PET-OMat-S (machine-learned potential) predicts that the (11-20) surface of MoNi2Si3 (R3m) (7.5 Å film) has a surface energy per unit area of 1.67 J/m^2.

DFT-r2SCAN gives the (11$\bar{2}$0) LaAu$_{4}$AgGa$_{2}$ surface (R$\bar{3}$m, No. 166) (film 6.7 angstroms in thickness) a workfunction of 4.13 eV.